When the TiMoN2(10-10) surface (space group P-3m1, trigonal) (film 12.3 angstroms in thickness) is calculated with MACE-MPA-0 (machine-learned potential), the surface energy is 1.1 J/m2. We ran revPBE on the YVO4(110) surface (space group I41/amd, tetragonal) (film 10.1 angstroms in thickness) (remark: doubtful: it includes the strain energy of another functional's geometry) and found that its surface energy is 0.5 J/m2. When the Li4AgCl5(100) surface (space group I4/mmm, tetragonal) (film 3.7 angstroms in thickness) is calculated with DFT-PBE, the surface energy is 0.2 J/m2. We ran rSCAN on the CsInTe3(010) surface (space group P21/c, monoclinic) (film 19.9 angstroms in thickness) (remark: doubtful: it includes the strain energy of another functional's geometry) and found that its surface energy is 0.1 J/m2.